Compound, Case, Theory, Remark, "Mean ICOHP before the modification step for the back bonds to copper that remain intact, at a lifted surface copper atom bonded to 4 of the added fluorine atoms [eV]", ⟨ICOHP⟩ of intact backbonds to Cu after modification (lifted surface Cu bound to 4 added F) [eV]
clean Cu(100) surface after uptake of 15.8 F atoms/nm², 1.01 nm² supercell, r²SCAN+rVV10, "a rebuilt layer, which a real surface needn't reach; from a provisional projection", -1.08, -0.06